{"compound": "4H-SiC", "space_group": "P63mc", "system": "vanadium (V, which isn't a vacancy) on Si's site next to a vacancy of Si, 4H polytype, charge -2, spin 1/2, on the hexagonal site of Si and the quasi-cubic site of Si, about C1 symmetry, nucleus: V with 4 C at 1.77 to 2.08 Å, part of the defect, 4.38 Å from the atom with the most spin", "method": "DD-PBE0 on HSE06 geometries", "remark": "not checked against measurements; the ground state is unsure", "⁵¹V quadrupolar coupling constant [MHz]": 8.66}